First-principles data

Compound & Functional & Shortest distance across [Å] & Interface dipole [eV] \\
\hline
film of vanadium aluminum carbide (10$\bar{1}$0) on manganese dioxide (100) & r2SCAN+rVV10 & 1.82 & -2.66 \\
film of palladium monotelluride (10$\bar{1}$0) on cesium hydride (100) & r2SCAN+rVV10 & 3.44 & 1.76 \\